DFT results

According to r2SCAN, PtPd3Si4 (space group Pm) (+1.2% biaxial strain in the (010) plane) has a maximum distance from Si to its first-shell neighbors of 2.806 angstrom and an out-of-plane strain ε_⊥ for the (010) orientation of -1.517 %.
According to PBEsol, Ba3Al2Si2 (space group Immm) (+3% biaxial strain in the (010) plane) has a maximum distance from Si to its first-shell neighbors of 2.577 angstrom and an out-of-plane strain ε_⊥ for the (010) orientation of -1.751 %.